Q: What does HSE06 give for a pair made of a Ta-for-Hf substitution and a C-for-O substitution in monoclinic HfO2 (charge -2, spin 1/2, on the O site with 4 Hf at a mean 2.20 Å, about C1 symmetry, nucleus: Hf with 6 O at 2.08 to 2.30 Å and 1 C at 2.15 Å, 3.9 Å from the atom with the most spin) (remark: hardly checked against measurements for such a metal; the isotropic part lacks core polarization)?
A: The hafnium-177 hyperfine interaction tensor eigenvalue closest to zero is 9.64 MHz, the hafnium-177 hyperfine interaction tensor eigenvalue with the middle absolute value is 11.2 MHz and the largest-magnitude principal value of the ¹⁷⁷Hf hyperfine tensor is 13.3 MHz.